CaRuCoAs2 (calcium ruthenium cobalt arsenide) [I-4m2, no. 119], (100) face, 5.9 Å film
functional: HSE12s
remark: doubtful: it includes the strain energy of another functional's geometry
surface energy σ: 1.5 J m⁻²

Nb3Ru5Co2Ag2 [Pm], neutral Nb-on-Co antisite (next to 1 Co, 4 Nb and 7 Ru), 24-atom cell
functional: DFT-PBEsol
avg. 1NN radial relaxation around the defect (+ outward, − inward): 0.075 angstrom
largest host-atom relaxation distance: 0.214 angstrom